HSE06 run on a-In-Ga-Zn-O (In:Ga:Zn = 5:1:6) containing an F_i defect, site where it relaxes to a fluoride ion in the -1 charge state, F coordinated to two Zn (2.07, 2.11 Å) and one In (2.19 Å), Fermi level at the CBM, referenced to ½F2 (remark: a learned potential made the glass; not checked against measurements; one site in one model) finished: formation energy in charge state -1 = -3.17 eV
rev-vdW-DF2 run on CH2 on C6H6-precovered Mo(110) (1.7 C6H6/nm²), supercell area of 1.75 nm² (remark: this method missed its lab check on clean surfaces) finished: E_form using CH4 gas and H2 gas as references = 0.21 eV
HSE06 run on interstitial oxygen near the interfaces of a HfO2/SiO2 bilayer dielectric on Si(001), 0.6 Å into the Si from interface 1, the upper (001) face of Si against SiO2, bonded to 2 Si at charge 0, bonded to 2 Si at charge -2, Fermi level at the VBM of Si, against O2 molecules (remark: one site in one model; its rebonding leaves an atom further out short of a bond; not converged with the cell's size; its depth differs with its charge; not checked against measurements) finished: defect formation energy in charge state -1 = -0.86 eV
HSE06 (relaxed in HSE06) run on one H2O inserted into the amorphous Ga2O3 network as either an intact molecule or a pair of hydroxyls, at a site beside a void where it rests at charge 0 as two hydroxyls, with O bonded to Ga at 1.82 Å, Ga at 2.08 Å, and O bonded to Ga at 1.88 Å, Ga at 1.98 Å, Fermi level at the conduction band minimum, against water vapour (remark: a learned potential made the glass; not checked against measurements, and a related check on crystals missed; without dispersion; one site in one model) finished: formation energy in charge state 0 = -1.30 eV
HSE06 run on nitrogen substituting for oxygen in amorphous gallium zinc oxide with Ga:Zn = 2:1, avg. of 4 sites, 2 Ga + 2 Zn around the defect anion, EF = E_CBM, vs. ½N2 and ½O2 (remark: a learned potential made the glass; not checked against measurements, and a related check on crystals missed) finished: formation energy in charge state -1 = 3.24 eV
r²SCAN run on substitutional In on an Hf site near the amorphous HfO2/amorphous In3GaZn2O8 interface, 2.1 Å into amorphous HfO2 from interface 2, site bonded to 7 O, EF at the VBM of amorphous In3GaZn2O8, vs tetragonal In and hcp Hf (remark: one site in one model; not checked against measurements) finished: defect formation energy in charge state +1 = 7.28 eV, defect formation energy in charge state 0 = 7.79 eV, defect formation energy in charge state -1 = 7.87 eV
RPBE//rev-vdW-DF2 run on CH3O adsorbed on Rh(111) precovered with 3.0 PF3 per nm², 1.01 nm² cell (remark: the same calculation in rev-vdW-DF2 missed its lab check on clean surfaces) finished: energy of formation from CH4(g), H2O(g) and H2(g) = 1.72 eV, adsorption energy difference from the bare surface (positive if weaker) = 0.04 eV
r2SCAN+rVV10//rev-vdW-DF2 run on Ru(EtCp) adsorbed on Al/Ru-terminated RuAl(110) (remark: the same calculation in rev-vdW-DF2 missed its lab check; the slab's lower magnetic state isn't used) finished: formation energy w.r.t. Ru(s) + CH4(g) + H2(g) = 6.47 eV
HSE06 run on interstitial O near the interface of Si2N2O on Si(001), 0.6 Å into the Si from interface 2, bonded to 2 Si at charge 0, bonded to 2 Si at charge -2, Fermi level at the VBM of Si, against O2 molecules (remark: one site in one model; its rebonding leaves an atom further out short of a bond; the defect moves or rebonds away from this site; not checked against measurements) finished: defect formation energy in charge state -2 = 0.26 eV
rev-vdW-DF2 run on Ni(Me-amd) adsorbed on Si-terminated NiSi2(111) precovered with 5.2 CH3 per nm², 1.15 nm² cell, Me-amd: N,N'-dimethylacetamidinate (remark: this method missed its lab check on clean surfaces) finished: formation energy ΔEf with respect to solid nickel and gaseous CH4, NH3 and H2 = 2.80 eV, adsorption energy difference from the bare surface (positive if weaker) = 0.44 eV
r2SCAN+rVV10//rev-vdW-DF2 run on CH3CH2O adsorbed on Ru(0001) precovered with 5.9 Cl per nm², 1.02 nm² cell (remark: the same calculation in rev-vdW-DF2 missed its lab check on clean surfaces) finished: energy of formation from CH4(g), H2O(g) and H2(g) = 1.21 eV, adsorption energy difference from the bare surface (positive if weaker) = 0.49 eV
r2SCAN+rVV10//rev-vdW-DF2 run on CH3N(CH)CH on Pt(111) (remark: the same calculation in rev-vdW-DF2 missed its lab check) finished: energy of formation from CH4(g), NH3(g) and H2(g) = 2.89 eV
rev-vdW-DF2 run on Ir(CH2CHCH2)2 on Ir(100) (remark: this method missed its lab check) finished: formation energy w.r.t. Ir(s) + CH4(g) + H2(g) = 3.58 eV
HSE06 run on interstitial O near the interface of amorphous HfO2 on amorphous In2O3, 2.4 Å into the amorphous HfO2 from interface 1, bonded to 1 Hf + 2 O at charge +2, bonded to 2 Hf + 2 In at charge -2, Fermi level at the VBM of amorphous In2O3, against O2 molecules (remark: one site in one model; the defect moves or rebonds away from this site; not checked against measurements) finished: defect formation energy in charge state +1 = -0.25 eV, defect formation energy in charge state 0 = 0.52 eV, defect formation energy in charge state -1 = 2.56 eV, defect formation energy in charge state -2 = 3.56 eV
HISS run on near-interfacial O_i defect in an a-HfO2/a-SiO2 stack, z = 3.4 Å into a-HfO2 (z = 0 at interface 2), nearest bonded atoms 2 O at q = +2 and 4 Hf at q = -2, εF = ε_VBM of a-HfO2, μ set by molecular O2 (remark: one site in one model; its depth differs with its charge; not checked against measurements) finished: defect formation energy in charge state +1 = 0.36 eV
optB88-vdW//rev-vdW-DF2 run on SiH3 on amidinate-precovered (1.3 iPr-amd nm⁻²) Si-terminated CoSi2(111), 1.49 nm² cell, iPr-amd: N,N'-diisopropylacetamidinate (remark: the same calculation in rev-vdW-DF2 missed its lab check on clean surfaces) finished: E_form using SiH4 gas and H2 gas as references = -0.63 eV